Calculated properties

With DFT (r2SCAN), we obtain for the V(Ge)–Si(Ge) pair in α-quartz GeO2 (remark: Si_Ge–v_Ge(0) has rearranged away from the named sites; the host may rearrange around Si_Ge–v_Ge(0); the host may rearrange around Si_Ge–v_Ge(-2); Si_Ge–v_Ge can rearrange into a lower defect) a (−2/0) transition level above the valence band of 2.78 eV. With r²SCAN with HSE06 band edges, we obtain for N on O's site in cubic SrTiO3 (space group Pm-3m) (remark: The perfect crystal gains by a distortion that a defect or a carrier set off in another calculation, so it is probably unstable at 0 K, and these numbers are for the undistorted form) a PL band width W(300 K) for electron capture by the 0 state of 0.66 eV. Calculations on Te2SO7(100) (space group Pmn21) (O-terminated, with Te beneath) with r²SCAN+rVV10 yield an outward shift δz of outer O atoms with respect to mid-slab of 0.09 Å. With RPA+ on HSE06's orbitals, we obtain for a cation–anion Schottky pair in rock-salt LiBr an energy of formation as dissociated, fully charged defects of 1.32 eV.